wurtzite Al0.67Sc0.33N with Y on 8.33% of the cation sites, (0001) film at 0% biaxial strain, one quasi-random Al28Sc16Y4N48 cell, uniform polarization reversal through the layered hexagonal structure by r²SCAN (remark: not checked against measurements) -> switching barrier 234.4 meV per formula unit, energy of the reversed state relative to the start, with the dopants left in place 4.2 meV per formula unit
wz-ZnO with Mg on 25% of all cation sites, added plane by plane to adjacent (0001) layers, stress-free, Zn36Mg12O48 cell, lowest unconstrained path found for polarization reversal in 48 formula units by r2SCAN+rVV10 (remark: not checked against measurements) -> switching barrier 61.5 meV per formula unit
wurtzite GaN:Be (6.25% of cation sites) with compensating N vacancies (2.08% of N sites), stress-free, one quasi-random Ga45Be3N47 cell, uniform polarization reversal through the layered hexagonal structure by r2SCAN+rVV10 (remark: not checked against measurements) -> switching barrier 446.6 meV per formula unit, energy of the reversed state relative to the start, with the dopants left in place 19.5 meV per formula unit, spontaneous polarization (half the charge switched along c) 133.2 μC/cm²
Si-doped polar orthorhombic HfO2 (Pca2₁) with Si on 6.25% of cation sites, (001) film at -3% biaxial strain, one quasi-random Hf30Si2O64 cell, uniform polarization reversal with the polar and spacer layers swapping roles by PBEsol (remark: not checked against measurements) -> switching barrier 79.1 meV per formula unit, energy of the reversed state relative to the start, with the dopants left in place 0.0 meV per formula unit, spontaneous polarization (half the charge switched along c) 56.6 μC/cm²